| Formula | Theory | Nearest Re neighbor distance at the minimum-energy binding site [Å] | Height above the topmost atom of the clean surface at the most stable adsorption site [Å] | Bader charge in the ground-state adsorption site [e] | Magnitude of the Hirshfeld atomic spin population N↑ − N↓ of the adatom at the minimum-energy site [Bohr magnetons] | Energy in the hcp hollow less that in the fcc hollow [eV] |
|---|---|---|---|---|---|---|
| isolated Mo adatom on Re(0001) | r2SCAN+rVV10 | 2.42 | 1.86 | 0.26 | 0.00 | -0.212 |